First-principles data

[r2SCAN+rVV10//rev-vdW-DF2] the reaction SiHCl3* → SiHCl2* + Cl* on Si-terminated TaSi2(10-12) precovered with 7.9 Br per nm², 1.53 nm² cell (remark: the same calculation in rev-vdW-DF2 missed its lab check on clean surfaces' barriers; the surface itself rearranges; the layer rearranges into a lower form than its reference; the layer rearranges into a higher form than its reference, and a lower one may exist; the layer has a lower arrangement that the search missed; may include a further rebuilding of the surface; only an estimate, as no saddle converged): activation energy of the reverse reaction from the separately adsorbed products = 1.57 eV
[RPBE//rev-vdW-DF2] decomposition of Al(C2H5)3* to Al(C2H5)2* + C2H5* on I-covered Al/Sc-terminated Al3Sc(111) at 5.2 I/nm², 1.16 nm² cell (remark: the saddle has no imaginary mode on a rigid slab; it binds differently on the clean surface): TS energy shift, covered minus clean surface, gas-referenced = 0.88 eV
[r2SCAN + one-dimensional multiphonon theory with HSE06 coupling] romarchite (SnO), oxygen vacancy, net spin 1 μB at charge +1 and 0 μB at charge 0 (remark: one charge is never the lowest (negative U); the carrier changes its orbital on the way; from an extrapolated curve; such values missed their lab check badly, and real capture can be far faster): hole-capture cross section of the 0 charge state at 300 K, direct multiphonon process = 5.8e-18 cm²
[r2SCAN] amorphous In-Ga oxide (In:Ga = 1:2), Ga atom (with a share of the trapped electrons; neighbours O at 1.84 and 2.07 Å; nearest metal In at 2.75 Å; 0.8 Å from the defect) at an O vacancy with one H 2.7 Å away (charge -1; as H on metal; the missing O was bonded to 1 In and 2 Ga; the metals nearest to the vacant site are Ga at 0.8 Å, In at 2.3 Å, Ga at 2.8 Å, Ga at 3.2 Å and Ga at 3.5 Å) (remark: a learned potential made the glass; metals trap two of the electrons, and in HSE06 such forms are almost never as stable as charge +1): excess s-electron population in the atomic sphere over that of the same atom in the absence of the defect = 0.29
[HSE06] monoclinic HfO2 (P21/c), Sn on Hf's site next to interstitial H, net spin 1 μB at charge -2 and 0 μB at charge -3 (remark: one charge is never the lowest (negative U); the pair isn't bound at some charges): mass-weighted structural difference ΔQ = (Σ mi ΔR_i²)^½ between charge states -2 and -3 = 3.05 amu^½ Å, max. atomic displacement, -2/-3 = 0.40 Å
[r2SCAN+rVV10] InMe3 adsorbed on hydroxylated α-Al2O3(0001), with 5.1 terminal OH and 5.1 bridging OH per nm², coverage 0.73 per nm², intact (remark: not checked against measurements; partly dissociated, with a bond stretched by over 18%; a bond of the surface opens): adsorbate binding energy Eb (more negative = stronger binding) = -1.13 eV
[rev-vdW-DF2] Ru(C6H6)(chd) adsorbed on Ru(10-15) precovered with 5.9 CO per nm², 1.69 nm² cell, chd: 1,3-cyclohexadiene (remark: this method missed its lab check on clean surfaces; an adsorbate's ring lies on the surface, and has nearly left its metal; an adsorbed state may be short-lived): ΔE_ads relative to the clean surface (positive = weaker adsorption) = 0.14 eV
[RPBE//r2SCAN+rVV10] bare 4H-SiC(11-20) surface, etch step CCl4(g) → CCl3 (on 1 Si) + Cl (on 1 Si), where the CCl3 is held only through its Cl, with no bond from its C to the surface (CCl4 breaking its C-Cl bond), 1.07 nm² cell (remark: not checked against measurements; a far lower form of the product probably exists): reaction energy relative to the separated reactants = 0.01 eV
[r2SCAN] C (Fd-3m), nitrogen at a substitutional site next to aluminum at a substitutional site, in its lowest form at each charge (remark: one charge would lose its carrier to a band): (+/0) charge transition level above the VBM = -0.25 eV, pressure derivative of the (+1/0) level position above the valence-band maximum = 0 meV/GPa, pressure dependence of the (+1/0) level depth below EC, d(EC − ET)/dP = 6 meV/GPa
[rev-vdW-DF2] Al(EtCp) adsorbed on Al/Ru-terminated RuAl(110): shortest adsorbate-to-substrate Al–Ru bond distance = 2.48 Å, shortest adsorbate-surface Al-Al bond length = 2.83 Å, r_max(C–C), adsorbate-internal bonds = 1.52 Å, longest Al-C bond length in the adsorbate = 2.34 Å
[rev-vdW-DF2] clean (100) facet of MgO, ordered monolayer of the alcohol C10H5F17O (R-OH → RO* + H*, R = 1H,1H,2H,2H-perfluorodecyl, H* on a surface anion), 3.25 molecules per nm², 2 per cell (remark: this kind of calculation missed its lab check; protons moved, so the layer isn't quite the equation's product): ML thickness (top atom of uncoated substrate to top atom of film, leaving out H) = 13.5 Å
[rev-vdW-DF2] interstitial Cl atom beneath the Mo(111) surface, 1.9 Cl atoms/nm², most stable site 2.15 to 4.3 Å deep: smallest of the three chlorine vibration frequencies in the rigid-lattice approximation = 291 1/cm, second lowest of the three Cl normal-mode frequencies in a rigid host = 411 1/cm, frozen-host frequency of the hardest of the three vibrational modes of the chlorine atom = 486 1/cm
[HSE06 ΔSCF on r2SCAN+rVV10 geometries] bare (0001)-oriented slab of hexagonal La2O3, surface O atom (bonded to 2 La, and to C of the adsorbate; 1.6 Å above the adsorbate-free surface's top heavy atom) beside reacted hexafluorobutadiene (split into 3 × F (on La) and C4F3 (on La and O)), coverage 0.83 per nm² (remark: its lab check passed, but had no case like this; other products may be lower; a little less sure, as it converged slowly): O 1s core ionization energy (relative to the vacuum level of the surface with no adsorbate, calibrated using one experimental peak) = 537.86 eV
[HISS] O vacancy close to the SiO2/Al0.25Ga0.75N interface for the two polar orientations of Al0.25Ga0.75N, 1.4 Å into the amorphous SiO2 from interface 1, the metal face, (0001), of Al0.25Ga0.75N against SiO2, at a site bonded to 1 Ga + 2 Si, Fermi level at the VBM of Al0.25Ga0.75N, against O2 molecules (remark: one site in one model; includes a wider rearrangement of the stack; the carrier is trapped on other atoms nearby; not converged with the cell's size; not checked against measurements): E_f (q = +1) = 1.82 eV
[HISS + one-dimensional multiphonon theory with HSE06 coupling] tetragonal GeO2, rhodium-for-germanium substitution, net spin 2 μB at charge +1 and 1 μB at charge 0 (remark: other routes probably dominate; such values missed their lab check badly, and real capture can be far faster): hole-capture cross section of the 0 charge state at 300 K, direct multiphonon process = 5.3e-20 cm²
[r2SCAN+rVV10] non-polar Pbcn phase of Hf0.5Zr0.5O2 with 3.12% of the cations replaced by Mg and 3.12% by W, stress-free, one quasi-random Hf15Zr15MgWO64 cell: effective coordination number around W = 5.7, average length of bonds to W = 1.912 Å, effective coordination number around O = 2.8, average length of bonds to O = 2.075 Å
[r2SCAN] amorphous In-Ga-Zn oxide (In:Ga:Zn = 1:1:2), O atom (bonded to 1 Ga and 2 Zn; 3.42 Å from the defect) at an O vacancy holding two H (charge +2; as one H on metal and a hydroxyl; the missing O was bonded to 1 In, 1 Ga and 2 Zn; nearest metals Zn at 2.0 Å, Zn at 2.0 Å, In at 2.2 Å, Ga at 2.4 Å and Zn at 3.4 Å) (remark: not checked against measurements; a learned potential made the glass; without the cell's charged background, about 0.2 eV higher per unit of positive charge; with the core hole its sign may differ): initial-state O 1s core-level binding energy shift relative to the O average in the defect-free film = -0.21 eV, initial-state O 1s core-level shift (CLS) from the same atom's binding energy in the pristine structure = 0.03 eV
[DD-RSH-CAM] ordered In0.5Al0.5P (P-4m2), bromine-for-phosphorus substitution: (2+/0) charge transition level above the VBM = 1.60 eV, (2+/0) charge transition level below the CBM = 0.78 eV
[r2SCAN+rVV10] bare InP(110), C atom (bonded to H and 2 O) of intact adsorbed HCOOH, coverage 0.68 per nm²: C–H bond length = 1.10 Å, shortest C–O bond = 1.23 Å, longest C–O bond = 1.30 Å, height h above the top non-H atom of the adsorbate-free slab = 2.0 Å
[ωB97X-D3(BJ)] reactant complex of the gas-phase abstraction Cu(iPr-amd) + O → Cu(CH3CH(CH3)NC(CH3)NC(CH3)CH3) + OH, triplet; iPr-amd: N,N'-diisopropylacetamidinate: S − S(separated reactants) at 298 K and 1 bar = -110.7 J/(mol K), additional inter-reactant Cu–O bond distance = 1.76 Å, Mayer bond order of the additional Cu–O bond between the two reactants = 1.12, Hirshfeld charge of the first reactant fragment = 0.36 e, net unpaired spin population on the atoms from the first reactant = 0.86
[r2SCAN] Si3Ge (space group P-4m2) in which In replaces 3.12% of the Ge atoms (3.8×10²⁰ cm⁻³), ordered alloy, periodic array of neutral dopants, at the undoped r2SCAN lattice, no spin-orbit coupling (remark: the same calculation in HSE06 missed its lab check): optical m* for p-type carriers = 0.348 m_0, unscreened plasma energy ħω_p = 1.22 eV
[LAK on r2SCAN geometries] non-crystalline In-Zn oxide of metal composition In:Zn = 1:1, O atom (bonded to 1 In and 3 Zn; 3.23 Å from the defect) at an O vacancy with one H 2.3 Å away (charge -1; as H on metal; the missing O was bonded to 1 In and 3 Zn; the metals nearest to the vacant site are In at 1.9 Å, Zn at 2.0 Å, Zn at 2.2 Å, Zn at 2.2 Å and In at 3.0 Å) (remark: such values missed their lab check; a learned potential made the glass; it may ionize in a larger cell; metals trap two of the electrons, and in HSE06 such forms are almost never as stable as charge +1): electric quadrupole coupling constant C_Q of the O-17 nucleus = 2.38 MHz
[harmonic transition-state theory on r2SCAN+rVV10//rev-vdW-DF2] reaction AlH3(N(CH3)3)* → AlH2(N(CH3)3)* + H* on Al-terminated Al3Ti(110) precovered with 15.0 F per nm², 1.4 nm² cell (remark: the same calculation in rev-vdW-DF2 missed its lab check on clean surfaces' barriers; the layer has a lower arrangement that the search missed; the barrier may be far too high, as the path may not begin at the reactant's lowest pose; the surface itself rearranges; counts from the reactant's rearranged layer; the top may be too high, as its layer is in a higher form than the reactant's; may include a further rebuilding of the surface; any barrier to entering the layer is left out; may be too fast, as any rise to the separated fragments isn't counted): log10 of the reactive sticking coefficient at 300 °C, neglecting site blocking by the layer = -7.9
[r2SCAN] interstitial O in amorphous In-Zn oxide (In:Zn = 5:1), at a site where it rests at charge 0 as a peroxide ion, with O bonded to In at 2.13 Å, In at 2.21 Å, and O bonded to In at 2.14 Å, In at 2.33 Å, In at 2.63 Å (remark: a learned potential made the glass; not checked against measurements, and a related check on crystals missed; a single hole may be bound too weakly; one site in one model; includes a lasting rearrangement of the glass): effective correlation energy U = -0.52 eV